With r2SCAN+rVV10//rev-vdW-DF2, we obtain for the HCOOH* → COOH* + H* step on an Ru(10-15) slab with 1.2 chd per nm² already adsorbed (1.69 nm² cell, chd: 1,3-cyclohexadiene) (remark: the same calculation in rev-vdW-DF2 missed its lab check on clean surfaces' barriers; the clean surface was searched harder than the layer; the saddle is mainly another motion than the bond's breaking; the clean surface's cell may differ in width; the clean surface's value is doubtful) an ETS(covered) − ETS(clean), both relative to the gas phase of 0.19 eV. With optB88-vdW//rev-vdW-DF2, we obtain for the reaction Rh(acac)(cod)* → Rh(cod)* + acac* on Rh(111) precovered with 5.1 O per nm² (1.57 nm² cell, acac: acetylacetonate, cod: 1,5-cyclooctadiene) (remark: the same calculation in rev-vdW-DF2 missed its lab check on clean surfaces' barriers; DFT didn't follow the whole path; the clean surface's value is doubtful) an ETS(covered) − ETS(clean), both relative to the gas phase of 0.68 eV. With r2SCAN+rVV10//rev-vdW-DF2, we obtain for the reaction N2H4* → 2 NH2* on Mo(110) precovered with 2.3 acac per nm² (1.75 nm² cell, acac: acetylacetonate) (remark: the same calculation in rev-vdW-DF2 missed its lab check on clean surfaces' barriers; the layer has a lower arrangement that the search missed; the clean surface's cell may differ in width) an ETS(covered) − ETS(clean), both relative to the gas phase of 0.16 eV. With RPBE//rev-vdW-DF2, we obtain for the reaction Ir(MeCp)(cod)* → Ir(cyclo[CCH2CH2CHCHCH2CH2CH])(MeCp)* + H* on Ir(111) precovered with 3.7 NH per nm² (1.61 nm² cell, cod: 1,5-cyclooctadiene) (remark: the layer has a lower arrangement that the search missed; the search may have missed a lower arrangement of the layer; it binds differently on the clean surface; the clean surface's value is doubtful) an ETS(covered) − ETS(clean), both relative to the gas phase of 0.02 eV.